First-principles data

strained cells' stresses (r2SCAN) predicts that Zn2TeS (I-42d) (temperature: 300, bands: hse06, carriers: electrons, doping: 19) has a longitudinal modulus used as AMSET input of 102 GPa. strained cells' stresses (r2SCAN+rVV10) gives chalcopyrite LiInSe2 a longitudinal modulus used as AMSET input of 57 GPa.